Computed values

According to HSE06@PBE, BiZrBaNaO₆ in F4̄3m, no. 216 (biaxially strained by +0.5% in the (001) plane) has a calculated electronic band gap of 3.07 eV.
According to rSCAN, CuAl₂ in C2/m, no. 12 (biaxially strained by +1% in the (001) plane) has a calculated electronic band gap of 0.00 eV. When unstrained CuAl2 (CuAl2 type, I4/mcm) is measured, the band gap is 0 eV (a metal, no gap).